Q: What does r2SCAN meta-GGA give for HfWGe2Si2 (No. 99) (lattice parameters set to NbWGe2Si2 values)?
A: The density of states within about 0.2 eV of the Fermi level is 0.275 states/eV per atom, the Drude plasma energy (mean over directions) is 4.929 eV, the Drude plasma energy (in the basal plane) is 5.383 eV, the Drude plasma energy (along c) is 3.867 eV, the resistivity times mean free path, ρλ (mean over directions) is 15.30 10⁻¹⁶ Ω m² and the resistivity times mean free path, ρλ (in the basal plane) is 13.18 10⁻¹⁶ Ω m².

Task: estimate the TPSS result for In3Al2N2As3 (R3m).
Answer: density of states within about 0.2 eV of the Fermi level 0.072 states/eV per atom

Task: estimate the MS0 result for fcc gold (uniaxial [111] strain of -0.75%).
Answer: density of states within about 0.2 eV of the Fermi level 0.280 states/eV per atom, mean Fermi velocity 13.53 10⁵ m/s, Drude plasma energy (mean over directions) 9.058 eV, Drude plasma energy (in the basal plane) 9.070 eV, Drude plasma energy (along c) 9.034 eV and resistivity times mean free path, ρλ (mean over directions) 8.245 10⁻¹⁶ Ω m²
Experimentally, unstrained Au (Fm-3m) has a plasma energy of 8.7 eV, a plasma energy of 9.02 eV (Drude fit to measurements, epsilon infinity taken as 1) and a plasma energy of 8.6 eV (Drude fit to optical data).

Q: What does SCAN+rVV10 give for Ag2GeSn (No. 123)?
A: The density of states within about 0.2 eV of the Fermi level is 0.339 states/eV per atom.

Task: estimate the r2SCAN meta-GGA result for Hf3ZrN4 (P4/mmm).
Answer: density of states within about 0.2 eV of the Fermi level 0.292 states/eV per atom

Q: What does SCAN+rVV10 give for Li5In4 (No. 164)?
A: The density of states within about 0.2 eV of the Fermi level is 0.158 states/eV per atom.

Q: What does r2SCAN meta-GGA give for Er2ScInO (No. 123)?
A: The density of states within about 0.2 eV of the Fermi level is 1.051 states/eV per atom, the spin polarisation near the Fermi level is -51.91 % and the largest spin moment on one atom is 2.651 μB.

Q: What does WC give for CaCo2SiSb (I4mm)?
A: The density of states within about 0.2 eV of the Fermi level is 0.631 states/eV per atom.

Q: What does DFT (PBEsol) give for PtNiGe2Si2 (R-3m) (+1.2% uniaxial strain along [0001])?
A: The density of states within about 0.2 eV of the Fermi level is 0.341 states/eV per atom, the energy relative to the unstrained cell is 0.450 meV/atom and the uniaxial stress, positive in tension is 0.628 GPa.

Q: What does HSE06 hybrid DFT give for Mo2IrRh (No. 123)?
A: The density of states within about 0.2 eV of the Fermi level is 0.406 states/eV per atom and the mean Fermi velocity is 8.572 10⁵ m/s.

Task: estimate the AM05 result for Ti3Co (Immm) (+4.5% shear strain between [100] and [001]).
Answer: density of states within about 0.2 eV of the Fermi level 1.203 states/eV per atom, mean Fermi velocity 2.388 10⁵ m/s, energy relative to the unstrained cell 6.089 meV/atom and shear stress 2.986 GPa

Q: What does HSE06 hybrid DFT give for YRu2P2 (No. 139)?
A: The density of states within about 0.2 eV of the Fermi level is 0.264 states/eV per atom.

Q: What does optB86b-vdW give for TiNiPd2 (No. 123) (at p = 6 GPa)?
A: The density of states within about 0.2 eV of the Fermi level is 0.515 states/eV per atom and the mean Fermi velocity is 2.090 10⁵ m/s.

Q: What does DFT (PBEsol) give for PdNiGa (No. 129)?
A: The density of states within about 0.2 eV of the Fermi level is 0.553 states/eV per atom, the shear modulus (Hill average) is 34.86 GPa, the Young's modulus (Hill average) is 98.17 GPa, the elastic constant C11 is 192.9 GPa, the elastic constant C12 is 180.4 GPa and the elastic constant C13 is 149.5 GPa.

Task: estimate the r2SCAN+SOC result for B2 NiMn.
Answer: density of states within about 0.2 eV of the Fermi level 0.481 states/eV per atom, largest spin moment on one atom 3.834 μB and largest orbital moment on one atom, in size 0.046 μB

Task: estimate the r2SCAN meta-GGA result for La2TaNb3Rh4 (C222).
Answer: density of states within about 0.2 eV of the Fermi level 0.605 states/eV per atom

Q: What does HISS give for Ba2Cd2Au4ZnAg (C222) (remark: doubtful)?
A: The density of states within about 0.2 eV of the Fermi level is 0.337 states/eV per atom.

Task: estimate the HSE12 result for TiPtCu4 (No. 216).
Answer: density of states within about 0.2 eV of the Fermi level 0.220 states/eV per atom

Q: What does r2SCAN+SOC give for RhCo2Al4 (No. 166)?
A: The density of states within about 0.2 eV of the Fermi level is 0.602 states/eV per atom.

Task: estimate the HSE06 hybrid DFT result for W3Al2 (No. 127) (lattice parameters set to Ta3Al2 values).
Answer: density of states within about 0.2 eV of the Fermi level 0.568 states/eV per atom

Q: What does PBEsol+SOC give for WRuAg2 (No. 119)?
A: The density of states within about 0.2 eV of the Fermi level is 0.616 states/eV per atom.

Q: What does SG4 give for BaPdInSn2 (No. 107)?
A: The density of states within about 0.2 eV of the Fermi level is 0.367 states/eV per atom.

Task: estimate the DFT (PBEsol) result for La2N (No. 164).
Answer: density of states within about 0.2 eV of the Fermi level 0.820 states/eV per atom, mean Fermi velocity 3.527 10⁵ m/s, shear modulus (Hill average) 11.92 GPa, Young's modulus (Hill average) 32.77 GPa, elastic constant C11 102.5 GPa and elastic constant C12 38.92 GPa

Q: What does DFT (PBEsol) give for ScMoB2 (Amm2)?
A: The density of states within about 0.2 eV of the Fermi level is 0.376 states/eV per atom, the mean Fermi velocity is 4.307 10⁵ m/s, the shear modulus (Hill average) is 171.3 GPa, the Young's modulus (Hill average) is 404.8 GPa, the Drude plasma energy (mean over directions) is 4.400 eV and the resistivity times mean free path, ρλ (mean over directions) is 12.51 10⁻¹⁶ Ω m².

Task: estimate the HSE06 hybrid DFT result for L10 VPt (under uniaxial strain of +2% in the [001] direction, other dimensions fixed).
Answer: density of states within about 0.2 eV of the Fermi level 0.427 states/eV per atom, mean Fermi velocity 6.995 10⁵ m/s, energy relative to the unstrained cell 7.422 meV/atom and uniaxial stress, positive in tension 8.920 GPa

Task: estimate the MS1 result for LaAg3Ga (I4mm).
Answer: density of states within about 0.2 eV of the Fermi level 0.660 states/eV per atom

Q: What does AM05 give for Nb3Ir (No. 223) (-0.5% biaxial strain parallel to (001))?
A: The density of states within about 0.2 eV of the Fermi level is 0.676 states/eV per atom, the energy relative to the unstrained cell is 1.509 meV/atom and the mean in-plane stress, positive in tension is -2.683 GPa.

Q: What does r2SCAN meta-GGA give for BaAgGa6 (No. 123)?
A: The density of states within about 0.2 eV of the Fermi level is 0.266 states/eV per atom.

Q: What does PBEsol+SOC give for VMoSSe3 (No. 156) (lattice parameters set to NbMoSSe3 values)?
A: The density of states within about 0.2 eV of the Fermi level is 0.235 states/eV per atom, the largest spin moment on one atom is 0.879 μB and the largest orbital moment on one atom, in size is 0.000 μB.

Task: estimate the DFT (PBEsol) result for Sn4SSe2Te (R3m) (on the lattice of Ge4SSe2Te) (remark: doubtful: it relaxed to a cell whose proportions differ from the given one's by over 8%).
Answer: density of states within about 0.2 eV of the Fermi level 0.107 states/eV per atom

Q: What does DFT (PBEsol) give for WCoGe (P63mc) (on the lattice of NbCoGe)?
A: The density of states within about 0.2 eV of the Fermi level is 1.034 states/eV per atom, the Drude plasma energy (mean over directions) is 2.817 eV, the Drude plasma energy (in the basal plane) is 1.935 eV, the Drude plasma energy (along c) is 4.039 eV, the resistivity times mean free path, ρλ (mean over directions) is 14.94 10⁻¹⁶ Ω m² and the resistivity times mean free path, ρλ (in the basal plane) is 25.25 10⁻¹⁶ Ω m².

Task: estimate the DFT (PBEsol) result for VRh2Pt (No. 123) (remark: doubtful: the average over energy may be far from the value at the Fermi level itself, and can even change the other way).
Answer: density of states within about 0.2 eV of the Fermi level 1.033 states/eV per atom